DFT results

* Cu2Te2Se (R-3m): HSE06 hybrid DFT density of states within about 0.2 eV of the Fermi energy 0.354 states/eV per atom, VRH shear modulus G 9.45 GPa, Young's modulus (Voigt–Reuss–Hill average) 27.05 GPa, Hill-averaged Poisson ratio 0.431, longitudinal wave velocity of the polycrystalline aggregate 3.351 km/s, speed of sound (shear waves, polycrystal) 1.168 km/s
* GeSi3C3Sn (R3m): r2SCAN meta-GGA density of states within about 0.2 eV of the Fermi energy 0.114 states/eV per atom
* Ag2AsS3 (Imm2), -4.5% biaxial strain in the (100) plane: optB88-vdW (remark: doubtful: the average over energy may be far from the value at the Fermi level itself, and can even change the other way) density of states within about 0.2 eV of the Fermi energy 0.837 states/eV per atom
* iron silicide (FeSi) (Pm-3m), at 6 GPa: AM05 density of states within about 0.2 eV of the Fermi energy 0.359 states/eV per atom, Fermi-surface average of v_F 1.962 10⁵ m/s
* strontium platinum silicide (SrPtSi3) (I4mm): HSE06 hybrid DFT density of states within about 0.2 eV of the Fermi energy 0.254 states/eV per atom
* GaSb3STe5 (R3m), at 1 GPa: TASK density of states within about 0.2 eV of the Fermi energy 0.065 states/eV per atom
* BaAuPb3 (I4mm): r²SCAN+SOC density of states within about 0.2 eV of the Fermi energy 0.378 states/eV per atom
* intermetallic ReFePd (P3m1): HSE06 hybrid DFT (remark: not the ground state; doubtful) density of states within about 0.2 eV of the Fermi energy 0.627 states/eV per atom, Fermi-surface average of v_F 5.367 10⁵ m/s, VRH shear modulus G 109.1 GPa, Young's modulus (Voigt–Reuss–Hill average) 289.0 GPa, elastic constant C11 486.8 GPa, elastic constant C12 278.7 GPa
* MgSnSbBi (R3m): r2SCAN meta-GGA density of states within about 0.2 eV of the Fermi energy 0.199 states/eV per atom, Fermi-surface average of v_F 3.667 10⁵ m/s
* tungsten gallium carbide (W2GaC) (R3m): HSE06 hybrid DFT density of states within about 0.2 eV of the Fermi energy 0.451 states/eV per atom, Fermi-surface average of v_F 5.915 10⁵ m/s
* La2CuAl3 (Cm): HSE12s density of states within about 0.2 eV of the Fermi energy 0.388 states/eV per atom
* gold silicide (Au5Si) (P-62m): r²SCAN+D3(BJ) density of states within about 0.2 eV of the Fermi energy 0.344 states/eV per atom
* A15 Nb3Si (Pm-3n): optB86b-vdW density of states within about 0.2 eV of the Fermi energy 1.355 states/eV per atom
* intermetallic Ti3Mo3AgCu (R3): DFT (PBEsol) density of states within about 0.2 eV of the Fermi energy 1.067 states/eV per atom, VRH shear modulus G 69.44 GPa, Young's modulus (Voigt–Reuss–Hill average) 184.9 GPa, elastic constant C11 279.6 GPa, elastic constant C12 146.7 GPa, elastic constant C13 135.7 GPa
* intermetallic Sc2MoAl2Ga (C2/m), +5.4% shear strain between [010] and [100]: SCAN+rVV10 density of states within about 0.2 eV of the Fermi energy 0.703 states/eV per atom, strain energy per atom 13.10 meV/atom, shear stress σ_s 4.407 GPa
* HfPdCuSn (F-43m): HSE12s density of states within about 0.2 eV of the Fermi energy 0.288 states/eV per atom, Fermi-surface average of v_F 8.191 10⁵ m/s, VRH shear modulus G 38.50 GPa, Young's modulus (Voigt–Reuss–Hill average) 106.1 GPa, elastic constant C11 165.0 GPa, elastic constant C12 134.1 GPa